Calculations on C12H6Se6 (C2/c) with HSE06+D3(BJ) (remark: doubtful) yield a hole effective mass (harmonic mean over directions) of 3.011 m_0. Calculations on K₂SrO₂ (P3̄m1, no. 164) with WC (remark: doubtful: the gap is so narrow that the bands may be inverted) yield a hole effective mass (harmonic mean over directions) of 0.664 m_0. As measured, unstrained ZnTe (F-43m) has a hole mass of 0.6 m_e (300 K). Calculations on wurtzite ZnTe (+1% uniaxial deformation along [112̄0]) with rMGGAC yield a hole effective mass (harmonic mean over directions) of 0.323 m_0. With DFT (LDA), we obtain for SnTiBr6 (Fm-3m) (remark: doubtful) a hole effective mass (harmonic mean over directions) of 0.299 m_0. Calculations on Ta₂NbSbO₁₀ (Pm, no. 6) (+4.5% biaxial strain in (010), no Poisson relaxation) with rev-vdW-DF2 (remark: doubtful) yield a hole effective mass (harmonic mean over directions) of 5.436 m_0. With MGGAC, we obtain for RhC₆N₆H₃ (P3̄1m, no. 162) a hole effective mass (harmonic mean over directions) of 2.963 m_0. With GLLB-SC, we obtain for ordered BiTeI₀.₅Cl₀.₅ (P3m1, no. 156) a hole effective mass (harmonic mean over directions) of 1.102 m_0. With DFT (LDA), we obtain for MgLi2SiS4 (I-42m) a hole effective mass (harmonic mean over directions) of 1.418 m_0, a Voigt–Reuss–Hill shear modulus of 18.27 GPa, a Hill-averaged Young's modulus of 48.73 GPa, a c11 of 71.89 GPa and a c12 of 48.44 GPa.